clean (111) surface of platinum, reaction [C5H4N]* + MoO2Cl2 → Cl* + [C5H4N]MoO2Cl* at a full inhibitor layer of pyridine (bound by pyridine → C5H4N* + ½ H2; 4.2 per nm²), 1.67 nm² surface unit cell by r2SCAN+rVV10 (remark: an unconfirmed saddle) => Bader partial charge on the reacting Pt atom in the transition-state structure 0.10 e, Bader partial charge on the reacting N atom in the transition-state structure -1.21 e, Bader partial charge on the reacting Mo atom in the transition-state structure 2.23 e, Bader partial charge on the reacting Cl atom in the transition-state structure -0.52 e